Calculated properties

compound, case, method, remark, result
pair of neutral N and Mn atoms in vacuum, "lowest electronic state found, head-on collision, by centre-of-mass energy", scalar-relativistic CCSD(T), not checked against measurements, minimum approach distance at an energy of 1000 eV 0.353 angstrom; minimum approach distance at an energy of 3000 eV 0.2189 angstrom
an isolated pair of neutral He and Ar atoms, "lowest electronic state found, head-on collision, by centre-of-mass energy", scalar-relativistic CCSD(T), the same calculation in r2SCAN missed its lab check on noble gases' repulsion below 80 eV, minimum approach distance at an energy of 1 eV 1.872 angstrom; minimum approach distance at an energy of 3 eV 1.576 angstrom; minimum approach distance at an energy of 10 eV 1.226 angstrom; minimum approach distance at an energy of 30 eV 0.862 angstrom; minimum approach distance at an energy of 100 eV 0.548 angstrom; minimum approach distance at an energy of 300 eV 0.359 angstrom
pair of neutral Y and Pt atoms in vacuum, "lowest electronic state found, head-on collision, by centre-of-mass energy", scalar-relativistic CCSD(T), "not checked against measurements; lacks spin-orbit coupling, which matters here", minimum approach distance at an energy of 1 eV 1.761 angstrom; minimum approach distance at an energy of 3 eV 1.709 angstrom; minimum approach distance at an energy of 10 eV 1.590 angstrom; minimum approach distance at an energy of 30 eV 1.415 angstrom; minimum approach distance at an energy of 100 eV 1.179 angstrom
pair of neutral He and Nb atoms in vacuum, "lowest electronic state found, head-on collision, by centre-of-mass energy", scalar-relativistic CCSD(T), not checked against measurements, minimum approach distance at an energy of 1 eV 1.608 angstrom; minimum approach distance at an energy of 3 eV 1.403 angstrom; minimum approach distance at an energy of 10 eV 1.155 angstrom; minimum approach distance at an energy of 30 eV 0.903 angstrom; minimum approach distance at an energy of 100 eV 0.639 angstrom; minimum approach distance at an energy of 300 eV 0.4423 angstrom
an isolated pair of neutral F and Au atoms, "lowest electronic state found, head-on collision, by centre-of-mass energy", scalar-relativistic Hartree-Fock, not checked against measurements, minimum approach distance at an energy of 1 eV 1.619 angstrom; minimum approach distance at an energy of 3 eV 1.526 angstrom; minimum approach distance at an energy of 10 eV 1.366 angstrom; minimum approach distance at an energy of 30 eV 1.178 angstrom; minimum approach distance at an energy of 100 eV 0.942 angstrom; minimum approach distance at an energy of 300 eV 0.721 angstrom
pair of neutral Al and Au atoms in vacuum, "lowest electronic state found, head-on collision, by centre-of-mass energy", scalar-relativistic LDA, not checked against measurements, minimum approach distance at an energy of 1000 eV 0.567 angstrom; minimum approach distance at an energy of 3000 eV 0.3947 angstrom
pair of neutral Ge and In atoms in vacuum, "lowest electronic state found, head-on collision, by centre-of-mass energy", scalar-relativistic LDA, not checked against measurements, minimum approach distance at an energy of 1000 eV 0.640 angstrom
pair of neutral Ni and Bi atoms in vacuum, "lowest electronic state found, head-on collision, by centre-of-mass energy", scalar-relativistic MP2, "not checked against measurements; lacks spin-orbit coupling, which matters here", minimum approach distance at an energy of 30 eV 1.393 angstrom; minimum approach distance at an energy of 100 eV 1.144 angstrom; minimum approach distance at an energy of 300 eV 0.908 angstrom
an isolated pair of neutral Cl and Sr atoms, "lowest electronic state found, head-on collision, by centre-of-mass energy", scalar-relativistic PBE0, not checked against measurements, minimum approach distance at an energy of 1000 eV 0.536 angstrom; minimum approach distance at an energy of 3000 eV 0.3618 angstrom
pair of neutral Al and Zn atoms in vacuum, "lowest electronic state found, head-on collision, by centre-of-mass energy", scalar-relativistic Hartree-Fock, not checked against measurements, minimum approach distance at an energy of 1000 eV 0.4571 angstrom; minimum approach distance at an energy of 3000 eV 0.3034 angstrom
an isolated pair of neutral F and Cs atoms, "lowest electronic state found, head-on collision, by centre-of-mass energy", scalar-relativistic PBE0, not checked against measurements, minimum approach distance at an energy of 1000 eV 0.4927 angstrom; minimum approach distance at an energy of 3000 eV 0.3252 angstrom
an isolated pair of neutral H and Y atoms, "lowest electronic state found, head-on collision, by centre-of-mass energy", scalar-relativistic CCSD(T), not checked against measurements, minimum approach distance at an energy of 1 eV 1.269 angstrom; minimum approach distance at an energy of 3 eV 1.174 angstrom; minimum approach distance at an energy of 10 eV 0.980 angstrom; minimum approach distance at an energy of 30 eV 0.754 angstrom; minimum approach distance at an energy of 100 eV 0.518 angstrom; minimum approach distance at an energy of 300 eV 0.3258 angstrom
system of two uncharged Ti atoms in free space, "lowest electronic state found, head-on collision, by centre-of-mass energy", scalar-relativistic MP2, "not checked against measurements; less sure, as one determinant describes the pair poorly; far from CCSD(T), as second order isn't enough", minimum approach distance at an energy of 1 eV 1.449 angstrom; minimum approach distance at an energy of 3 eV 1.404 angstrom
an isolated pair of neutral S and Hg atoms, "lowest electronic state found, head-on collision, by centre-of-mass energy", scalar-relativistic ωB97M-V, not checked against measurements, minimum approach distance at an energy of 1000 eV 0.605 angstrom; minimum approach distance at an energy of 3000 eV 0.4232 angstrom
pair of neutral He and W atoms in vacuum, "lowest electronic state found, head-on collision, by centre-of-mass energy", scalar-relativistic PBE0, "not checked against measurements; lacks spin-orbit coupling, which matters here", minimum approach distance at an energy of 1 eV 1.812 angstrom; minimum approach distance at an energy of 3 eV 1.456 angstrom; minimum approach distance at an energy of 10 eV 1.165 angstrom; minimum approach distance at an energy of 30 eV 0.923 angstrom; minimum approach distance at an energy of 100 eV 0.667 angstrom
pair of neutral Y and Ir atoms in vacuum, "lowest electronic state found, head-on collision, by centre-of-mass energy", scalar-relativistic ωB97M-V, "not checked against measurements; lacks spin-orbit coupling, which matters here", minimum approach distance at an energy of 1 eV 1.713 angstrom; minimum approach distance at an energy of 3 eV 1.665 angstrom; minimum approach distance at an energy of 10 eV 1.553 angstrom; minimum approach distance at an energy of 30 eV 1.390 angstrom; minimum approach distance at an energy of 100 eV 1.165 angstrom
pair of neutral Al and Ag atoms in vacuum, "lowest electronic state found, head-on collision, by centre-of-mass energy", scalar-relativistic CCSD(T), not checked against measurements, minimum approach distance at an energy of 1000 eV 0.525 angstrom; minimum approach distance at an energy of 3000 eV 0.3546 angstrom
pair of neutral H and Sc atoms in vacuum, "lowest electronic state found, head-on collision, by centre-of-mass energy", scalar-relativistic ωB97M-V, not checked against measurements, minimum approach distance at an energy of 1000 eV 0.1379 angstrom; minimum approach distance at an energy of 3000 eV 0.0658 angstrom
pair of neutral Cl and Ca atoms in vacuum, "lowest electronic state found, head-on collision, by centre-of-mass energy", scalar-relativistic PBE0, not checked against measurements, minimum approach distance at an energy of 1 eV 1.758 angstrom; minimum approach distance at an energy of 3 eV 1.686 angstrom; minimum approach distance at an energy of 10 eV 1.519 angstrom; minimum approach distance at an energy of 30 eV 1.272 angstrom; minimum approach distance at an energy of 100 eV 0.960 angstrom; minimum approach distance at an energy of 300 eV 0.712 angstrom
pair of neutral Si and La atoms in vacuum, "lowest electronic state found, head-on collision, by centre-of-mass energy", scalar-relativistic r²SCAN, not checked against measurements; r2SCAN's free La atom has a configuration that isn't the lowest in CCSD(T), minimum approach distance at an energy of 1 eV 1.881 angstrom; minimum approach distance at an energy of 3 eV 1.800 angstrom; minimum approach distance at an energy of 10 eV 1.626 angstrom; minimum approach distance at an energy of 30 eV 1.400 angstrom; minimum approach distance at an energy of 100 eV 1.105 angstrom
an isolated pair of neutral Cl and Fe atoms, "lowest electronic state found, head-on collision, by centre-of-mass energy", scalar-relativistic PBE0, not checked against measurements, minimum approach distance at an energy of 1000 eV 0.4749 angstrom; minimum approach distance at an energy of 3000 eV 0.3183 angstrom
pair of neutral Sb and Hf atoms in vacuum, "lowest electronic state found, head-on collision, by centre-of-mass energy", scalar-relativistic PBE0, "not checked against measurements; lacks spin-orbit coupling, which matters here", minimum approach distance at an energy of 1 eV 2.034 angstrom; minimum approach distance at an energy of 3 eV 1.952 angstrom; minimum approach distance at an energy of 10 eV 1.780 angstrom; minimum approach distance at an energy of 30 eV 1.542 angstrom; minimum approach distance at an energy of 100 eV 1.246 angstrom
pair of neutral Ge and Xe atoms in vacuum, "lowest electronic state found, head-on collision, by centre-of-mass energy", scalar-relativistic r²SCAN, not checked against measurements, minimum approach distance at an energy of 1000 eV 0.664 angstrom; minimum approach distance at an energy of 3000 eV 0.4695 angstrom
pair of neutral B and Na atoms in vacuum, "lowest electronic state found, head-on collision, by centre-of-mass energy", scalar-relativistic r²SCAN, not checked against measurements, minimum approach distance at an energy of 1000 eV 0.2343 angstrom; minimum approach distance at an energy of 3000 eV 0.1267 angstrom
pair of neutral Ca and Sr atoms in vacuum, "lowest electronic state found, head-on collision, by centre-of-mass energy", scalar-relativistic CCSD(T), not checked against measurements, minimum approach distance at an energy of 1 eV 3.143 angstrom; minimum approach distance at an energy of 3 eV 2.529 angstrom; minimum approach distance at an energy of 10 eV 1.856 angstrom; minimum approach distance at an energy of 30 eV 1.463 angstrom; minimum approach distance at an energy of 100 eV 1.100 angstrom; minimum approach distance at an energy of 300 eV 0.820 angstrom
pair of neutral K and Bi atoms in vacuum, "lowest electronic state found, head-on collision, by centre-of-mass energy", scalar-relativistic MP2, not checked against measurements, minimum approach distance at an energy of 300 eV 0.901 angstrom; minimum approach distance at an energy of 1000 eV 0.645 angstrom; minimum approach distance at an energy of 3000 eV 0.4508 angstrom
pair of neutral Cr and Zr atoms in vacuum, "lowest electronic state found, head-on collision, by centre-of-mass energy", scalar-relativistic LDA, not checked against measurements, minimum approach distance at an energy of 1 eV 1.516 angstrom; minimum approach distance at an energy of 3 eV 1.467 angstrom; minimum approach distance at an energy of 10 eV 1.357 angstrom; minimum approach distance at an energy of 30 eV 1.204 angstrom; minimum approach distance at an energy of 100 eV 0.993 angstrom; minimum approach distance at an energy of 300 eV 0.796 angstrom
pair of neutral Cd and Ba atoms in vacuum, "lowest electronic state found, head-on collision, by centre-of-mass energy", scalar-relativistic CCSD(T), not checked against measurements, minimum approach distance at an energy of 1 eV 2.890 angstrom; minimum approach distance at an energy of 3 eV 2.418 angstrom; minimum approach distance at an energy of 10 eV 1.946 angstrom; minimum approach distance at an energy of 30 eV 1.593 angstrom; minimum approach distance at an energy of 100 eV 1.260 angstrom; minimum approach distance at an energy of 300 eV 1.000 angstrom
pair of neutral Sb and Te atoms in vacuum, "lowest electronic state found, head-on collision, by centre-of-mass energy", scalar-relativistic LDA, not checked against measurements, minimum approach distance at an energy of 1000 eV 0.738 angstrom; minimum approach distance at an energy of 3000 eV 0.531 angstrom
pair of neutral C and Re atoms in vacuum, "lowest electronic state found, head-on collision, by centre-of-mass energy", scalar-relativistic r²SCAN, "not checked against measurements; lacks spin-orbit coupling, which matters here", minimum approach distance at an energy of 1 eV 1.303 angstrom; minimum approach distance at an energy of 3 eV 1.267 angstrom; minimum approach distance at an energy of 10 eV 1.178 angstrom; minimum approach distance at an energy of 30 eV 1.038 angstrom; minimum approach distance at an energy of 100 eV 0.838 angstrom
pair of neutral B and Re atoms in vacuum, "lowest electronic state found, head-on collision, by centre-of-mass energy", scalar-relativistic LDA, "not checked against measurements; lacks spin-orbit coupling, which matters here", minimum approach distance at an energy of 1 eV 1.357 angstrom; minimum approach distance at an energy of 3 eV 1.310 angstrom; minimum approach distance at an energy of 10 eV 1.199 angstrom; minimum approach distance at an energy of 30 eV 1.037 angstrom; minimum approach distance at an energy of 100 eV 0.814 angstrom; minimum approach distance at an energy of 300 eV 0.613 angstrom
pair of neutral S and In atoms in vacuum, "lowest electronic state found, head-on collision, by centre-of-mass energy", scalar-relativistic Hartree-Fock, not checked against measurements, minimum approach distance at an energy of 1 eV 1.854 angstrom; minimum approach distance at an energy of 3 eV 1.762 angstrom; minimum approach distance at an energy of 10 eV 1.578 angstrom; minimum approach distance at an energy of 30 eV 1.341 angstrom; minimum approach distance at an energy of 100 eV 1.044 angstrom; minimum approach distance at an energy of 300 eV 0.806 angstrom